DFT results

When the reaction Hf(NEtMe)4 → HfC12H32N4(H)* (in which the surface's O-H bond parts, with what it took from the surface in brackets; Hf(NEtMe)4 = tetrakis(ethylmethylamido)hafnium) at a full inhibitor layer of (dimethylamino)trimethylsilane (bound by SiMe3(NMe2) + H* → SiC3H9* + C2H7N; 2.5 per nm²), less one molecule per cell, on amorphous HfO2 with 6.7×10¹⁴ OH/cm² (in-plane cell area 1.19 nm²) is calculated with optB88-vdW//r²SCAN+rVV10 (remark: not checked against measurements; one patch of a glass that a learned potential made), the apparent activation energy relative to the separated reactants is -0.78 eV and the transition-state destabilization by the inhibitor (positive if raised), inhibited minus uninhibited surface at their respective best sites is 0.95 eV.

We ran rev-vdW-DF2//r²SCAN+rVV10 on the reaction [C2H2N3]* + Mo(CO)6 → [C2H2N3]Mo(CO)5* + CO at a full inhibitor layer of 1,2,4-triazole (bound by triazole + OH* → C2H2N3* + H2O; 3.4 per nm²), less one molecule per cell, on amorphous SiO2 with 4.1×10¹⁴ OH/cm² (in-plane cell area 1.45 nm²) (remark: not checked against measurements; from a constrained structure, not a true saddle; one patch of a glass that a learned potential made; the slab has a lower form) and found that its apparent activation energy relative to the separated reactants is 0.77 eV and its activation barrier from the adsorbed state is 1.33 eV.

We ran r²SCAN+rVV10 on the reaction H2 → H* + H* on clean ruthenium (0001) surface (in-plane cell area 1.01 nm²) (remark: this method missed its lab check on barriers) and found that its apparent activation energy relative to the separated reactants is -0.66 eV.

When the reaction [C5H7O2]* + Mo(NMe2)4 → NMe2* + [C5H7O2]Mo(NMe2)3 (Mo(NMe2)4 = tetrakis(dimethylamido)molybdenum) at a full inhibitor layer of acetylacetone (enol) (bound by Hacac + NH2* → C5H7O2* + NH3; 3.4 per nm²), less one molecule per cell, on NH2/NH-terminated amorphous Si3N4 (4.3 NH2/nm², 4.3 NH/nm²) (in-plane cell area 1.16 nm²) is calculated with optB88-vdW//r²SCAN+rVV10 (remark: not checked against measurements; from a constrained structure, not a true saddle; its edge-sharing tetrahedra may be unusually reactive; one patch of a glass that a learned potential made; the slab has a lower form), the apparent activation energy relative to the separated reactants is 2.84 eV and the activation barrier from the adsorbed state is 4.10 eV.

We ran HSE06-D3(BJ)//r²SCAN+rVV10 on the reaction O-[C10H23Si]* + MoCl5 → O-MoCl4* + [C10H23Si]Cl at a full inhibitor layer of (dimethylamino)dimethyl(octyl)silane (bound by SiMe2(nOct)(NMe2) + H* → SiC10H23* + C2H7N; 2.7 per nm²), less one molecule per cell, on amorphous Al2O3 with 7.2×10¹⁴ OH/cm² (in-plane cell area 1.11 nm²) (remark: not checked against measurements; an unconfirmed saddle; energies may be too low, as the slab itself rearranged; one patch of a glass that a learned potential made; the slab has a lower form) and found that its apparent activation energy relative to the separated reactants is 0.04 eV and its activation barrier from the adsorbed state is 1.04 eV.

When the reaction Mo(CO)6 → Mo(CO)5* + CO* at a full inhibitor layer of pyrrole (bound by pyrrole → C4H4N* + ½ H2; 4.7 per nm²), less one molecule per cell, on clean tungsten (110) surface (in-plane cell area 1.48 nm²) is calculated with rev-vdW-DF2//r²SCAN+rVV10 (remark: not checked against measurements; from a constrained structure, not a true saddle), the apparent activation energy relative to the separated reactants is -0.22 eV, the activation barrier from the adsorbed state is 0.53 eV and the transition-state destabilization by the inhibitor (positive if raised), inhibited minus uninhibited surface at their respective best sites is 4.63 eV.

We ran optB88-vdW//r²SCAN+rVV10 on the reaction MoCl5 → MoCl5* (between the inhibitors) at a full inhibitor layer of acetic acid (bound by AcOH → C2H3O2* + ½ H2; 6.7 per nm²), less one molecule per cell, on clean copper (111) surface (in-plane cell area 1.48 nm²) (remark: not checked against measurements; the inhibitors move aside, over an unknown barrier; the top may be a constrained point on the way into the layer) and found that its apparent activation energy relative to the separated reactants is -0.76 eV.

When the reaction Si-F + HF → Si-F + HF of one molecule with one Si-F bond in fluorosilicate glass (SiOF) with 7 atomic percent fluorine (model composition Si36F8O68) (local environment of one 1.59 Å bond selected for low product-state energy: target Si linked to 1 F and 3 O, outgoing F to 1 Si) is calculated with PBE0-D3(BJ) on r²SCAN+rVV10 geometries (remark: barely checked against measurements; the glass is a bond-switching model; probably about 0.2 eV too low, to judge by coupled cluster on molecules), the ΔE‡ (relative to the separated gas molecule and glass) is 1.36 eV and the barrier height from the molecule's lowest-energy configuration adjacent to the bond is 1.69 eV.

When the reaction Si-N + HF → Si-F + H-N of one molecule with one Si-N bond in Si36N22C28H54 model of a-SiCN:H at 39 at% H (at one 1.77 Å bond picked for a low transition state, with the attacked Si bonded to 1 H and 3 N, and the leaving N to 1 H and 2 Si at angles of 114° and 126° to the bond) is calculated with rev-vdW-DF2 on r²SCAN+rVV10 geometries (remark: barely checked against measurements; the glass is a bond-switching model; probably about 0.2 eV too low, to judge by coupled cluster on molecules; the highest of 2 saddles), the ΔE‡ (relative to the separated gas molecule and glass) is -0.33 eV and the barrier height from the molecule's lowest-energy configuration adjacent to the bond is 0.36 eV.

When the reaction O-[C4H12NSi]* + TiCl4 → O-TiCl3* + [C4H12NSi]Cl* at a full inhibitor layer of bis(dimethylamino)dimethylsilane (bound by SiMe2(NMe2)2 + H* → SiC4H12N* + C2H7N; 2.0 per nm²) on amorphous TiO2 with 4.1×10¹⁴ OH/cm² (in-plane cell area 1.46 nm²) is calculated with rev-vdW-DF2//r²SCAN+rVV10 (remark: not checked against measurements; one patch of a glass that a learned potential made), the apparent activation energy relative to the separated reactants is 0.54 eV, the activation barrier from the adsorbed state is 1.03 eV and the ΔE_rxn (separated reactants → adsorbed products) is -0.22 eV.

When the reaction GaMe3 → GaMe2* + Me* (GaMe3 = trimethylgallium) at a full inhibitor layer of butanethiol (bound by BuSH → C4H9S* + ½ H2; 5.9 per nm²) on clean molybdenum (110) surface (in-plane cell area 1.54 nm²) is calculated with optB88-vdW//r²SCAN+rVV10 (remark: not checked against measurements; a higher saddle may lie on the way; the inhibitors move aside, over an unknown barrier; the top may be a constrained point on the way into the layer), the apparent activation energy relative to the separated reactants is 2.10 eV.

We ran rev-vdW-DF2//r²SCAN+rVV10 on the reaction O-H* + MoOF4 → O-MoF4(OH)* on amorphous Ta2O5 with 4.7×10¹⁴ OH/cm² (in-plane cell area 1.27 nm²) (remark: r2SCAN+rVV10 missed its lab check on barriers; a lower path may exist; a proton moves first, over the path's highest saddle; one patch of a glass that a learned potential made; other bonds change too; the slab has a lower form) and found that its transition-state energy (relative to the separated reactants, after a proton's move) is -1.23 eV.